Computed values

| Formula | Space group | Functional | Result | lab value |
|---|---|---|---|---|
| CuMg2AlTe4 | I-42m | r2SCAN+rVV10 | theoretical density 4.48 g/cc; energy above the lowest-energy combination of other phases 26 meV/atom; cohesive energy (E_coh) 3.38 eV/atom | - |
| SnS | P2₁3 | r2SCAN+rVV10 | theoretical density 4.62 g/cc; energy above the lowest-energy combination of other phases 122 meV/atom; cohesive energy (E_coh) 3.67 eV/atom | SnS (Pnma): cohesive energy = 682 kJ/mol (heats of formation); SnS (orthorhombic, Pnma): density = 5.08 g/cm³ |
| Lu₂Ti₂O₇ | P2₁ | r2SCAN+U | theoretical density 7.42 g/cc | Lu2Ti2O7 (Fd-3m): density = 7290 kg/m³ |
| Ca2OCl2 | Ibam | DFT (r2SCAN) | theoretical density 2.60 g/cc; energy above the lowest-energy combination of other phases 39 meV/atom; cohesive energy (E_coh) 4.83 eV/atom | - |
| PrCuO3 | R-3c | r2SCAN+U | theoretical density 7.38 g/cc; energy above the lowest-energy combination of other phases 24 meV/atom | - |
| InGaAlSb₃ | Imm2 | r2SCAN+rVV10 | theoretical density 5.21 g/cc; energy above the lowest-energy combination of other phases 13 meV/atom; cohesive energy (E_coh) 3.17 eV/atom | - |
| Ag₃PS₄ | I4̄2m | r2SCAN+rVV10 | theoretical density 4.70 g/cc; cohesive energy (E_coh) 3.40 eV/atom | - |
| CaSnSe₂ | R3̄m | r2SCAN+rVV10 | theoretical density 4.91 g/cc; energy above the lowest-energy combination of other phases 73 meV/atom; cohesive energy (E_coh) 4.11 eV/atom | - |
| Ba₄LaO₄ | I4/m | DFT (r2SCAN) | theoretical density 5.96 g/cc; energy above the lowest-energy combination of other phases 138 meV/atom; cohesive energy (E_coh) 5.04 eV/atom; DOS(EF) 0.39 per eV per atom | - |
| BaPr₃Cu₄ | Pmmm | r2SCAN+rVV10 | theoretical density 6.37 g/cc; energy above the lowest-energy combination of other phases 57 meV/atom; DOS(EF) 0.99 per eV per atom | - |
| Ti₄Ta₄C₅N₃ | R3̄m | DFT (r2SCAN) | theoretical density 10.14 g/cc; cohesive energy (E_coh) 7.63 eV/atom; DOS(EF) 0.331 per eV per atom | - |
| MgPt2O4 | P42/mmc | DFT (r2SCAN) | theoretical density 9.19 g/cc; energy above the lowest-energy combination of other phases 296 meV/atom; cohesive energy (E_coh) 4.51 eV/atom; DOS(EF) 0.51 per eV per atom | - |